At the r2SCAN level, the CuNi$_4$Co$_3$(0001) surface (space group R-3m) shows a surface energy of 1.82 J/m².
At the r2SCAN level, the HfSc$_3$H$_8$(112) surface (space group I4/mmm) shows a surface energy of 1.08 J/m².